Simulation summary

| compound | space group | method | mean atoms-in-molecules (AIM) basin volume for Cr [Å³] | mean atoms-in-molecules (AIM) basin volume for Mn [Å³] | mean atoms-in-molecules (AIM) basin volume for Fe [Å³] | mean atoms-in-molecules (AIM) basin volume for Al [Å³] |
|---|---|---|---|---|---|---|
| Al2Cr2FeMn | P4mm | r2SCAN | 14.1 | 15.3 | 15.9 | 11.2 |